Simulation summary

At the r²SCAN+rVV10 level, a restructured, hydroxylated tetragonal-phase SrTiO₃(001) slab, SrO-terminated, with OH bridging pairs of Sr and lattice OH, 1.7 OH per square nanometre swapped for Br (simulation cell with a 1.21 nm² cross-section parallel to the surface) (remark: from a provisional projection) shows a mean ICOHP in the starting surface of the strontium–oxygen back bonds that remain intact, surface Sr subsequently bonded to 1 added Br of -0.72 eV and a mean ICOHP of the intact Sr–O back bonds after modification, for surface Sr bonded to 1 added Br of -0.73 eV.